First-principles data

According to rev-vdW-DF2, SiBr₂Cl/Mo₅Si₃(110) (Si-terminated) has a net atoms-in-molecules (AIM) charge of the adsorbate of -0.41 e, a ΔΦ (after minus before adsorption) at one adsorbate per 1.01 nm² of 0.33 eV and a highest harmonic vibrational frequency of the adsorbate of 404 cm^-1.

According to r2SCAN+rVV10, CH₄ on a suspended single layer of MoS₂ (molecular adsorbate, areal density 0.72 nm⁻²) has a net QTAIM charge of the adsorbate of 0.00 e and a ΔE_vac on adsorption of -0.02 eV.

At the rev-vdW-DF2 level, CCOH_ads on copper (111) shows a net atoms-in-molecules (AIM) charge of the adsorbate of -0.44 e, a ΔΦ (after minus before adsorption) at one adsorbate per 0.9 nm² of -0.34 eV and a highest harmonic vibrational frequency of the adsorbate of 3554 cm^-1.

At the rev-vdW-DF2 level, Ta(HN(CH3)2)(N(CH3)2)(NH2) adsorbed on N-terminated ε-TaN(10-11) shows a net atoms-in-molecules (AIM) charge of the adsorbate of 0.09 e, a ΔΦ (after minus before adsorption) at one adsorbate per 1.12 nm² of -1.44 eV and a highest harmonic vibrational frequency of the adsorbate of 3386 cm^-1.

At the rev-vdW-DF2 level, CH₃CHCHC on Al/Rh-terminated RhAl(110) shows a net atoms-in-molecules (AIM) charge of the adsorbate of -0.87 e, a ΔΦ (after minus before adsorption) at one adsorbate per 1.01 nm² of -0.60 eV and a highest harmonic vibrational frequency of the adsorbate of 3017 cm^-1.

According to rev-vdW-DF2, CCHCHC(C)O_ads on rhodium (211) has a net atoms-in-molecules (AIM) charge of the adsorbate of -0.99 e, a ΔΦ (after minus before adsorption) at one adsorbate per 1.07 nm² of -0.16 eV and a highest harmonic vibrational frequency of the adsorbate of 3059 cm^-1.

According to r2SCAN+rVV10, Se(SiMe3)2 adsorbed on hydroxylated α-Al2O3(0001), with 15.3 bridging OH per nm² (molecular adsorbate, areal density 0.73 nm⁻²) has a net QTAIM charge of the adsorbate of 0.03 e and a ΔE_vac on adsorption of -0.17 eV.

According to rev-vdW-DF2, N2O adsorbed on Ru(0001) precovered with 1.3 dmpd per nm² (1.59 nm² cell, dmpd: 2,4-dimethylpentadienyl) has a net atoms-in-molecules (AIM) charge of the adsorbate of -1.25 e, a work function shift upon adsorption of 0.24 eV and a highest harmonic vibrational frequency of the adsorbate of 848 cm^-1.

At the rev-vdW-DF2 level, CH₂CHCH₂_ads on molybdenum (321) shows a net atoms-in-molecules (AIM) charge of the adsorbate of -0.67 e, a ΔΦ (after minus before adsorption) at one adsorbate per 1.11 nm² of -0.29 eV and a highest harmonic vibrational frequency of the adsorbate of 3054 cm^-1.

According to r2SCAN+rVV10, EtI adsorbed on bare Co(0001) (molecular adsorbate, areal density 1.19 nm⁻²) (remark: at best metastable, as a reacted form is lower in r2SCAN+rVV10) has a net QTAIM charge of the adsorbate of 0.05 e, a Δφ upon adsorption of -1.33 eV and an absolute value of the Hirshfeld magnetic moment on the adsorbate of 0.05 μ_B.

At the r2SCAN+rVV10 level, HfCl₄(ads) on a-SiO₂, Si-CH₃ site density 4.1 /nm² (molecular adsorbate, areal density 0.69 nm⁻²) (remark: one small patch, and a learned potential made the glass; at best metastable, as a reacted form is lower in r2SCAN+rVV10) shows a net QTAIM charge of the adsorbate of -0.07 e and a ΔE_vac on adsorption of 1.09 eV.

At the rev-vdW-DF2 level, Al(CH3CH(CH2)CH3)(Me-amd) adsorbed on Al/Ir-terminated IrAl(110) (Me-amd: N,N'-dimethylacetamidinate) shows a net atoms-in-molecules (AIM) charge of the adsorbate of 0.56 e, a ΔΦ (after minus before adsorption) at one adsorbate per 1.79 nm² of -1.00 eV and a highest harmonic vibrational frequency of the adsorbate of 3035 cm^-1.